First-principles data

compound, space group, method, remark, mixing energy relative to Zr2GaC and Zr2AlC in the R-3m structure [meV/atom]
Zr6AlGa2C3, "C2/m, monoclinic", LAK, doubtful: it includes the strain energy of another functional's geometry, 3.354